| Crystal | Symmetry | Method | Remark | Enthalpy of mixing ΔH_mix from the Amm2 end members Ti₆NbBi and Zr₆NbBi [meV atom⁻¹] |
|---|---|---|---|---|
| BiNbTi₅Zr | Amm2, #38 | DFT (PBEsol) | doubtful: the cell and its end members may not have kept one structure | 0.749 |